crystal	space group	theory	result
Bi8SiF6	P1	HSEsol	calculated E_gap 0.70 eV
Ni₅LaGe₂	Immm, No. 71	r²SCAN with the coupling to phonons	electronic heat capacity coefficient calculated with r2SCAN, after any correction for spin-orbit interaction 14.06 mJ/(mol K²)